At the r2SCAN level, the Σ9 symmetric tilt CSL boundary in fcc Cu with boundary plane (221) and misorientation axis [1-10] shows a nearest-neighbour Cu–Cu spacing (minimum) of 2.36 Å.